[HSE06 on r2SCAN geometries] indium zinc oxide (amorphous, 1 In per 1 Zn), O atom (bonded to 4 In; 3.75 Å from the defect) at interstitial H (charge +1; as a hydroxyl; nearest metals In at 2.6 Å, Zn at 2.6 Å, In at 2.6 Å, In at 2.7 Å and In at 3.2 Å) (remark: such values missed their lab check; a learned potential made the glass): nuclear quadrupole coupling constant C_Q of ¹⁷O = 2.72 MHz
[r²SCAN] a-InGaZnO4 (cooling rate 3 K/ps), O atom (neighbours Zn at 2.03 Å (which has 3 O), In at 2.15 Å (6 O), In at 2.16 Å (6 O), In at 2.31 Å (6 O); 2.64 Å from the defect) at an O vacancy with one H 2.2 Å away (charge -1; as H on metal; the missing O was bonded to 2 Ga and 1 Zn; the metals nearest to the vacant site are Ga at 1.6 Å, Ga at 1.6 Å, Zn at 2.1 Å, Ga at 3.2 Å and Zn at 3.4 Å) (remark: such values missed their lab check; a learned potential made the glass; metals trap two of the electrons, and in HSE06 such forms are almost never as stable as charge +1; the sign means little, as η is near 1): nuclear quadrupole coupling constant C_Q of ¹⁷O = 1.93 MHz, electric-field-gradient (EFG) asymmetry η = 0.91
[LAK on r2SCAN geometries] a-In–Ga–Zn–O with cation ratio In:Ga:Zn = 1:4:1, O atom (bonded to 1 In and 2 Ga; 3.40 Å from the defect) at interstitial H (charge +1; as a hydroxyl; nearest metals Ga at 2.4 Å, In at 2.8 Å, Ga at 2.8 Å, Ga at 3.0 Å and In at 3.1 Å) (remark: such values missed their lab check; a learned potential made the glass): nuclear quadrupole coupling constant C_Q of ¹⁷O = 4.91 MHz
[LAK on r2SCAN geometries] amorphous In-Zn oxide (In:Zn = 1:3), O atom (bonded to 2 In and 2 Zn; to 3 In and 2 Zn without the defect; 3.26 Å from the defect) at an O vacancy (charge +2; the missing O was bonded to 1 In and 3 Zn; nearest metals Zn at 2.3 Å, In at 2.3 Å, Zn at 2.6 Å, Zn at 2.7 Å and Zn at 2.7 Å) (remark: such values missed their lab check; a learned potential made the glass): nuclear quadrupole coupling constant C_Q of ¹⁷O = 0.90 MHz
[r²SCAN] a-In–Ga–Zn–O with cation ratio In:Ga:Zn = 1:2:1, O atom (bonded to 2 Ga and 1 Zn; 2.72 Å from the defect) at interstitial H (charge +1; as a hydroxyl; nearest metals Zn at 2.4 Å, Ga at 2.4 Å, In at 2.6 Å, In at 2.6 Å and In at 2.7 Å) (remark: such values missed their lab check; a learned potential made the glass): nuclear quadrupole coupling constant C_Q of ¹⁷O = 4.58 MHz, electric-field-gradient (EFG) asymmetry η = 0.80
[HSE06 on r2SCAN geometries] gallium zinc oxide (amorphous, 2 Ga per 1 Zn), O atom (bonded to 2 Ga and 1 Zn; 2.85 Å from the defect) at interstitial H (charge -1; as H on metal; nearest metals Zn at 1.7 Å, Zn at 1.7 Å, Ga at 2.5 Å, Ga at 3.1 Å and Ga at 3.3 Å) (remark: such values missed their lab check; a learned potential made the glass; usually not the lowest form at this charge; includes a lasting rearrangement of the glass): nuclear quadrupole coupling constant C_Q of ¹⁷O = 5.86 MHz
[HSE06 on r2SCAN geometries] indium gallium oxide (amorphous, 1 In per 5 Ga), O atom (bonded to 3 Ga; 3.23 Å from the defect) at an O vacancy (charge +2; the missing O was bonded to 1 In and 2 Ga; nearest metals Ga at 2.2 Å, In at 2.3 Å, Ga at 2.7 Å, Ga at 2.9 Å and Ga at 3.3 Å) (remark: such values missed their lab check; a learned potential made the glass): nuclear quadrupole coupling constant C_Q of ¹⁷O = 4.26 MHz
[HSE06 on r2SCAN geometries] gallium zinc oxide (amorphous, 5 Ga per 1 Zn), O atom (bonded to 3 Ga at 1.83 to 1.95 Å) (the 3rd highest in coupling of 3 such), quenched, defect-free, sample ID 4 (remark: such values missed their lab check; a learned potential made the glass): nuclear quadrupole coupling constant C_Q of ¹⁷O = 4.19 MHz
[r²SCAN] indium zinc oxide (amorphous, 1 In per 2 Zn), O atom (bonded to 3 In and 1 Zn at 2.02 to 2.30 Å), quenched, defect-free, sample ID 3 (remark: such values missed their lab check; a learned potential made the glass): nuclear quadrupole coupling constant C_Q of ¹⁷O = 3.00 MHz, electric-field-gradient (EFG) asymmetry η = 0.66
[HSE06 on r2SCAN geometries] amorphous form of Ga2O3, O atom (bonded to 3 Ga at 1.83 to 2.02 Å), quenched, defect-free, sample ID 5 (remark: such values missed their lab check; a learned potential made the glass): nuclear quadrupole coupling constant C_Q of ¹⁷O = 5.36 MHz
[HSE06 on r2SCAN geometries] gallium zinc oxide (amorphous, 1 Ga per 5 Zn), O atom (bonded to 4 Zn; 2.89 Å from the defect) at an O vacancy (charge +2; the missing O was bonded to 2 Ga and 1 Zn; nearest metals Ga at 2.1 Å, Zn at 2.6 Å, Zn at 3.0 Å, Ga at 3.3 Å and Zn at 3.4 Å) (remark: such values missed their lab check; a learned potential made the glass): nuclear quadrupole coupling constant C_Q of ¹⁷O = -3.12 MHz
[LAK on r2SCAN geometries] a-In–Ga–Zn–O with cation ratio In:Ga:Zn = 5:1:6, O atom (bonded to 1 In and 3 Zn; 2.83 Å from the defect) at an O vacancy with one H 2.5 Å away (charge -1; as H on metal; the missing O was bonded to 2 In and 2 Zn; the metals nearest to the vacant site are In at 1.6 Å, In at 1.9 Å, In at 2.5 Å, Zn at 2.5 Å and Zn at 2.8 Å) (remark: such values missed their lab check; a learned potential made the glass; it may ionize in a larger cell; metals trap two of the electrons, and in HSE06 such forms are almost never as stable as charge +1; includes a lasting rearrangement of the glass): nuclear quadrupole coupling constant C_Q of ¹⁷O = 1.44 MHz
[LAK on r2SCAN geometries] a-In–Ga–Zn–O with cation ratio In:Ga:Zn = 2:3:1, O atom (bonded to 3 Ga; 3.05 Å from the defect) at an O vacancy with one H 2.9 Å away (charge -1; as H on metal; the missing O was bonded to 1 In and 2 Ga; the metals nearest to the vacant site are Ga at 1.4 Å, Ga at 1.6 Å, In at 2.2 Å, Ga at 2.8 Å and Ga at 3.5 Å) (remark: such values missed their lab check; a learned potential made the glass; metals trap two of the electrons, and in HSE06 such forms are almost never as stable as charge +1): nuclear quadrupole coupling constant C_Q of ¹⁷O = 4.23 MHz
[HSE06 on r2SCAN geometries] indium gallium oxide (amorphous, 1 In per 2 Ga), O atom (bonded to 2 In and 1 Ga at 1.80 to 2.31 Å), quenched, defect-free, sample ID 8 (remark: such values missed their lab check; a learned potential made the glass): nuclear quadrupole coupling constant C_Q of ¹⁷O = 5.04 MHz
[HSE06 on r2SCAN geometries] indium gallium oxide (amorphous, 3 In per 1 Ga), O atom (bonded to 3 In and 1 Ga at 2.04 to 2.21 Å), quenched, defect-free, sample ID 6 (remark: such values missed their lab check; a learned potential made the glass): nuclear quadrupole coupling constant C_Q of ¹⁷O = 1.94 MHz
[LAK on r2SCAN geometries] gallium zinc oxide (amorphous, 1 Ga per 1 Zn), O atom (bonded to 1 Ga and 3 Zn; 3.20 Å from the defect) at an O vacancy (charge +2; the missing O was bonded to 2 Ga and 2 Zn; nearest metals Ga at 2.2 Å, Zn at 2.4 Å, Zn at 2.5 Å, Ga at 2.6 Å and Ga at 3.2 Å) (remark: such values missed their lab check; a learned potential made the glass): nuclear quadrupole coupling constant C_Q of ¹⁷O = 2.28 MHz
[HSE06 on r2SCAN geometries] indium gallium oxide (amorphous, 1 In per 1 Ga), O atom (bonded to 1 In and 2 Ga at 1.90 to 2.30 Å), quenched, defect-free, sample ID 8 (remark: such values missed their lab check; a learned potential made the glass): nuclear quadrupole coupling constant C_Q of ¹⁷O = 5.31 MHz
[HSE06 on r2SCAN geometries] amorphous In-Zn oxide (In:Zn = 1:5), O atom (bonded to 2 In and 2 Zn; 3.73 Å from the defect) at interstitial H (charge -1; as a hydroxyl; nearest metals Zn at 2.4 Å, Zn at 2.4 Å, Zn at 2.5 Å, Zn at 2.6 Å and Zn at 2.6 Å) (remark: such values missed their lab check; a learned potential made the glass; it may ionize in a larger cell; metals trap two of the electrons, and in HSE06 such forms are almost never as stable as charge +1; includes a lasting rearrangement of the glass): nuclear quadrupole coupling constant C_Q of ¹⁷O = 2.97 MHz
[LAK on r2SCAN geometries] amorphous In-Ga-Zn oxide (In:Ga:Zn = 4:2:3), O atom (bonded to 1 In, 1 Ga and 1 Zn; to 2 In, 1 Ga and 1 Zn without the defect; 2.59 Å from the defect) at an O vacancy (charge +2; the missing O was bonded to 4 In; nearest metals In at 2.3 Å, In at 2.5 Å, In at 2.6 Å, Zn at 3.2 Å and In at 3.4 Å) (remark: such values missed their lab check; a learned potential made the glass; the sign means little, as η is near 1): nuclear quadrupole coupling constant C_Q of ¹⁷O = 3.76 MHz
[HSE06 on r2SCAN geometries] indium gallium oxide (amorphous, 2 In per 1 Ga), O atom (neighbours In at 2.03 Å (which has 5 O), Ga at 2.08 Å (5 O), In at 2.26 Å (6 O), In at 2.33 Å (6 O); 2.65 Å from the defect) at an O vacancy holding one H (charge -1; as H on metal; the missing O was bonded to 2 In and 1 Ga; nearest metals Ga at 1.8 Å, In at 2.0 Å, In at 2.4 Å, In at 3.4 Å and In at 3.5 Å) (remark: such values missed their lab check; a learned potential made the glass; it may ionize in a larger cell; metals trap two of the electrons, and in HSE06 such forms are almost never as stable as charge +1; includes a lasting rearrangement of the glass): nuclear quadrupole coupling constant C_Q of ¹⁷O = 4.37 MHz, electric-field-gradient (EFG) asymmetry η = 0.07
[HSE06 on r2SCAN geometries] amorphous Ga-Zn oxide (Ga:Zn = 1:2), O atom (bonded to 2 Ga and 1 Zn at 1.85 to 1.93 Å), defect-free, quenched sample 6 (remark: such values missed their lab check; a learned potential made the glass): nuclear quadrupole coupling constant C_Q of ¹⁷O = 2.81 MHz
[r²SCAN] amorphous In-Ga-Zn oxide (In:Ga:Zn = 2:1:3), O atom (bonded to 1 In, 1 Ga and 1 Zn at 1.81 to 2.09 Å), defect-free, quenched sample 6 (remark: such values missed their lab check; a learned potential made the glass): nuclear quadrupole coupling constant C_Q of ¹⁷O = 4.12 MHz, electric-field-gradient (EFG) asymmetry η = 0.10
[LAK on r2SCAN geometries] amorphous In-Ga-Zn oxide (In:Ga:Zn = 2:1:2), O atom (bonded to 2 In, 1 Ga and 1 Zn; to 3 In and 1 Ga without the defect; 3.30 Å from the defect) at an O vacancy with one H 3.2 Å away (charge -1; as H on metal; the missing O was bonded to 1 In, 1 Ga and 2 Zn; the metals nearest to the vacant site are Ga at 1.5 Å, In at 1.9 Å, Zn at 2.2 Å, In at 3.0 Å and In at 3.6 Å) (remark: such values missed their lab check; a learned potential made the glass; metals trap two of the electrons, and in HSE06 such forms are almost never as stable as charge +1): nuclear quadrupole coupling constant C_Q of ¹⁷O = 3.65 MHz
[LAK on r2SCAN geometries] indium zinc oxide (amorphous, 2 In per 1 Zn), O atom (bonded to 4 In; 2.59 Å from the defect) at an O vacancy with one H 4.4 Å away (charge -1; as H on metal; the missing O was bonded to 2 In and 2 Zn; the metals nearest to the vacant site are In at 1.8 Å, In at 2.0 Å, Zn at 2.2 Å, Zn at 3.2 Å and In at 3.5 Å) (remark: such values missed their lab check; a learned potential made the glass; the structure isn't a minimum in HSE06; it may ionize in a larger cell; metals trap two of the electrons, and in HSE06 such forms are almost never as stable as charge +1): nuclear quadrupole coupling constant C_Q of ¹⁷O = -1.20 MHz